DFT results

* LiPr(CO₃)₂ in C2/c: hybrid DFT (HSE06) (remark: 4f levels left out) calculated band gap 6.77 eV
* paralstonite barium calcium carbonate: GW (G0W0@r2SCAN) calculated band gap 7.75 eV
* Cs3KCo2Br8 in P-3m1: hybrid DFT (HSE06) calculated band gap 4.21 eV
* yttrium osmium oxide Y₃OsO₇ in C222₁: DFT (r2SCAN) calculated band gap 1.09 eV
* thallium silver manganese bromide TlAg₂MnBr₆ in R3: hybrid DFT (HSE06) calculated band gap 0.00 eV
* Zn₂TiON₂ in Cmc2₁: DFT (r2SCAN) calculated band gap 2.33 eV
* strontium aluminum ruthenium oxide SrAlRuO₆ in P312: DFT (r2SCAN) calculated band gap 0.20 eV
* Fe₃Co₂ intermetallic in R-3m: hybrid DFT (HSE06) calculated band gap 0.00 eV
* europium platinum hydride EuPt₂H₆ in P4/mmm: hybrid DFT (HSE06) calculated band gap 0.00 eV
* KTi5Se8 in C2/m: DFT (r2SCAN) calculated band gap 0.00 eV
* PdO2 in R-3m: r2SCAN+rVV10 calculated band gap 1.33 eV
* Na₃Al(PO₄)₂ in C2/m: hybrid DFT (HSE06) calculated band gap 6.73 eV
* BaCaAgZn intermetallic in F-43m: DFT (r2SCAN) calculated band gap 0.00 eV
* Pm₂P₃N₇ in C2/c: DFT (r2SCAN) (remark: 4f levels left out) calculated band gap 2.95 eV
* CaIn2F6 in C2/c: DFT (r2SCAN) calculated band gap 3.33 eV
* potassium barium indium arsenide KBaInAs₂ in C2/m: r2SCAN+rVV10 calculated band gap 0.40 eV
* ScIrZn₂ intermetallic in Pmmn: DFT (r2SCAN) calculated band gap 0.00 eV
* barium zirconium oxide Ba₂Zr₇O₁₆ in R-3: GW (G0W0@r2SCAN) calculated band gap 5.77 eV
* cesium rubidium potassium fluoride Cs₂Rb₆KF in P1: hybrid DFT (HSE06) calculated band gap 0.00 eV
* Ca₄BiO(PO₄)₃ in P2₁/m: hybrid DFT (HSE06) calculated band gap 5.31 eV
* nickel fluosilicate (NiSiF₆) in R-3: hybrid DFT (HSE06) calculated band gap 6.39 eV
* Na2MnSc2S6 in C2/m: hybrid DFT (HSE06) calculated band gap 1.04 eV
* HfPSe in Immm: hybrid DFT (HSE06) calculated band gap 0.00 eV
* bismuth copper zirconium sulfide Bi₂CuZrS₅ in Cmc2₁: hybrid DFT (HSE06) calculated band gap 0.00 eV